DFT results

r²SCAN+rVV10 predicts that the Mo(110)/double-layer graphene coincidence interface containing B (one solute in every 1.12 nm², 16:22 surface cells coincident, 6.2° twist, graphene lattice strained by -0.1% and -2.6%) (remark: not checked against measurements; an idealized interface, with no sites tried inside the graphene) has a segregation energy at the most stable site, relative to an interstitial site in bulk Mo (negative = favorable segregation) of -2.15 eV.